Calculated properties

HSE06 predicts that an In dangling bond (backed by two As and two O) with added OH near the interface of Al2O3 on In-terminated InAs(001) (1.0 Å into the InAs from interface 1, the upper cation-terminated (001) face of InAs against Al2O3) (remark: one site in one model; shallow levels aren't counted; a lower structure may be missing; the passivant also bonds to other atoms) has a charge state stable throughout the band gap of InAs of 0.00 e.